When Y$_3$MgAgAu$_2$In$_2$ [Amm2, #38] is calculated with DFT-r2SCAN, the field gradient Vzz (In) is -7.35 ×10²¹ V/m², the field gradient's asymmetry (In) is 0.20, the quadrupole coupling size (In) is 137 MHz and the highest NQR line (In) is 22.8 MHz.
When KNiVO$_4$·H$_2$O [Pmn2$_1$, #31] is calculated with r2SCAN+U, the electron density of states mass is 13 m_e, the effective density of conduction states at 300 K is 1.2e+21 per cm³, the distance to the next conduction band of its spin is 0.00 eV, the hole mass is 8.1 m_e, the hole density of states mass is 8.3 m_e and the effective density of valence states at 300 K is 6e+20 per cm³.
When W$_4$Mo [I4/m, #87] is calculated with DFT-r2SCAN, the states at the Fermi level per eV per atom of its element (W 5d) is 0.33 and the states at the Fermi level per eV per atom of its element (Mo 4d) is 0.41.
We ran r2SCAN+rVV10 on FrBeCl$_3$ [C2/m, #12] and found that its formation energy is -2.02 eV/atom.
When La$_5$Cu$_2$Bi [I4/mcm, #140] is calculated with DFT-r2SCAN, the states at the Fermi level is 0.90 per eV per atom.
We ran DFT-r2SCAN on CaTaO$_2$N (calcium tantalum oxynitride) [P2$_1$/c, #14] and found that its quadrupole coupling size (N) is 1.58 MHz and its highest NQR line (N) is 1.35 MHz.
When C$_{10}$H$_8$BrN [P2$_1$/c, #14] is calculated with DFT-HSE06, the calculated band gap is 3.03 eV.
We ran DFT-r2SCAN on Ti$_4$Co$_3$Rh [R$\bar{3}$m, #166] and found that its mean Bader charge (Ti) is 1.36 e, its mean Bader charge (Co) is -1.18 e and its mean Bader charge (Rh) is -1.88 e.
We ran DFT-r2SCAN on NdYCu2O4 [P-3m1] (remark: 4f levels left out) and found that its energy above hull is 45 meV/atom and its density is 5.41 g/cm³.
We ran DFT-r2SCAN on ScRuPdGa [F$\bar{4}$3m, #216] and found that its absorption of a small sphere in water (400 to 700 nm) is 14 μm²/μm³ and its absorption of a small sphere in water (700 to 1350 nm) is 5.6 μm²/μm³.
When Pd$_8$Si$_2$Bi [C2/m, #12] is calculated with DFT-r2SCAN, the shear modulus is 42.9 GPa, the Young's modulus is 117 GPa, the Poisson ratio is 0.37, the density is 10.7 g/cm³, the hydrostatic bulk modulus is 145 GPa and the universal anisotropy index is 1.3.
When Y$_3$Mg$_3$RhCu$_2$ [P$\bar{6}$2m, #189] is calculated with DFT-r2SCAN, the states at the Fermi level is 0.94 per eV per atom.
When C$_{12}$H$_8$CuN$_2$O$_4$ [Cc, #9] is calculated with r2SCAN+rVV10, the electron density of states mass is 14 m_e, the effective density of conduction states at 300 K is 1.3e+21 per cm³, the distance to the next conduction band of its spin is 0.62 eV, the hole density of states mass is 13 m_e, the effective density of valence states at 300 K is 1.2e+21 per cm³ and the distance to the next valence band of its spin is 0.24 eV.
When Zr$_2$Ni$_2$In [P4$_2$/mnm, #136] is calculated with DFT-r2SCAN, the plasma frequency is 3.04 eV, the rms Fermi velocity is 3.32 ×10⁵ m/s, the resistivity times mean free path is 18.6 ×10⁻¹⁶ Ω m², the lowest plasma frequency is 2.32 eV, the highest plasma frequency is 4.12 eV and the resistivity times mean free path along best axis is 10.8 ×10⁻¹⁶ Ω m².
We ran r2SCAN+rVV10 shifted to the HSE06 gap on C22H18CdN8O8 [P-1] and found that its refractive index at 589 nm (at 31° from a) is 1.61, its refractive index at 589 nm (at 44° from b) is 1.96 and its refractive index at 589 nm (at 47° from b) is 2.07.
When Y$_2$GaS [Cmcm, #63] is calculated with DFT-r2SCAN, the shear modulus is 54.4 GPa, the Young's modulus is 134 GPa, the Poisson ratio is 0.23, the density is 5.16 g/cm³, the hydrostatic bulk modulus is 83.7 GPa and the universal anisotropy index is 0.61.
We ran DFT-r2SCAN on the 121Sb Mössbauer spectrum of Li5SbO4 [P21/m] and found that its isomer shift against InSb (Sb) is -1.07 mm/s, its quadrupole coupling (Sb) is 15.53 mm/s, its field gradient Vzz (Sb) is -35.4 ×10²¹ V/m² and its field gradient's asymmetry (Sb) is 0.21.
We ran DFT-r2SCAN on La$_3$Rh$_4$Si$_4$ [Immm, #71] and found that its shear modulus is 51.7 GPa, its Young's modulus is 137 GPa, its Poisson ratio is 0.32, its density is 7.25 g/cm³, its hydrostatic bulk modulus is 127 GPa and its universal anisotropy index is 0.15.
We ran r2SCAN+rVV10 on tetragonal thallium indium diselenide [I4/mcm, #140] and found that its electrons per atom (filled shells, Tl 6s) is 1.8, its band centre from the valence band top (filled shells, Tl 6s) is -4.70 eV, its electrons per atom (filled shells, Tl 6p) is 1.0, its electrons per atom (filled shells, In 5s) is 1.0, its band centre from the valence band top (filled shells, In 5s) is -6.11 eV and its electrons per atom (filled shells, In 5p) is 1.6.
When InSbS$_3$ [C2/m, #12] is calculated with r2SCAN+rVV10, the quadrupole coupling size (Sb) is 157 MHz and the highest NQR line (Sb) is 47.0 MHz.
We ran DFT-HSE06 on Ge2ON2 [Cmc21] and found that its calculated band gap is 4.43 eV.
We ran r2SCAN+rVV10 on Ba5Bi2 [C2/c] and found that its bulk modulus is 19 GPa.
We ran DFT-r2SCAN on Y$_4$Al$_2$O [I4/mmm, #139] and found that its colour CIELAB (L*) is 75, its colour CIELAB (a*) is 4, its colour CIELAB (b*) is 2 and its colour CIELAB (C*) is 4.
When LaY$_2$Co$_9$ [R$\bar{3}$m, #166] is calculated with DFT-r2SCAN, the mean Bader charge (La) is 1.36 e, the mean Bader charge (Y) is 1.50 e and the mean Bader charge (Co) is -0.48 e.
We ran DFT-r2SCAN on Na4Cr3NpS8 [R-3m] and found that its band centre from the valence band top (filled shells, S 3p) is -3.63 eV.
We ran r2SCAN+rVV10 on C13H14ClNO2S2 [P21] and found that its quadrupole coupling size (Cl) is 67.6 MHz and its highest NQR line (Cl) is 33.9 MHz.
We ran r2SCAN+U on TlNp$_6$O$_{18}$ [P1, #1] and found that its net spin moment (with spin-orbit coupling) is 0.99 μB per formula unit.
We ran DFT-r2SCAN on Mg3Au2 [I4/mmm] and found that its mean Bader basin volume (Mg) is 6.5 Å³ and its mean Bader basin volume (Au) is 35.7 Å³.
We ran r2SCAN+U on NiScF$_5$ [C2/c, #15] and found that its bulk modulus is 109 GPa.
We ran DFT-r2SCAN on CsRbCN$_2$ [Cm, #8] and found that its electron mass (at 5° from [101]) is 0.51 m_e, its electron mass (at 4° from [10−1]) is 0.61 m_e and its electron mass (along b) is 0.69 m_e.
We ran DFT-r2SCAN on LiLa$_2$Ir$_4$Ge$_3$ [P$\bar{4}$m2, #115] and found that its absorption of a small sphere in water (400 to 700 nm) is 13 μm²/μm³ and its absorption of a small sphere in water (700 to 1350 nm) is 5.2 μm²/μm³.
When Ba$_3$Pd$_2$In$_3$ [Cmcm, #63] is calculated with DFT-r2SCAN, the nearest neighbours (Pd–In) is 2.78 Å, the nearest neighbours (Ba–In) is 3.41 Å and the nearest neighbours (Ba–Pd) is 3.44 Å.